Simulation summary

At the HSE06 level, Ca6 Se1 Te5 (C2/m, No. 12) shows an average distance from Ca to its 6 nearest neighbors of 3.158 Å. According to HSE06, Ca1 Ge2 S8 Sr3 (C2, No. 5) has an average distance from Ca to its 6 nearest neighbors of 2.903 Å and an average distance from Sr to its 6 nearest neighbors of 3.009 Å. At the r²SCAN level, Ca3 Cu1 Mg1 Se5 (Imm2, No. 44) shows an average distance from Ca to its 6 nearest neighbors of 2.905 Å. At the HSE06 level, SrCa5SSe3Te2 (Cm) shows an average distance from Ca to its 6 nearest neighbors of 3.050 Å and an average distance from Sr to its 6 nearest neighbors of 3.130 Å. According to r²SCAN+D3(BJ), SrCa3S2Cl4 (Pm) has an average distance from Ca to its 6 nearest neighbors of 2.802 Å and an average distance from Sr to its 6 nearest neighbors of 2.914 Å. According to r²SCAN, Ca2 Li1 S6 Y3 (C2/m, No. 12) has an average distance from Ca to its 6 nearest neighbors of 2.803 Å and an average distance from Li to its 6 nearest neighbors of 2.767 Å. At the r²SCAN level, Ca2 Li3 Pt3 Sr4 (P1, No. 1) shows an average distance from Ca to its 6 nearest neighbors of 3.096 Å. At the HSE06 level, Ag1 Ca1 Se4 Sr1 Y1 (P2/m, No. 10) shows an average distance from Ca to its 6 nearest neighbors of 2.966 Å and an average distance from Sr to its 6 nearest neighbors of 3.082 Å.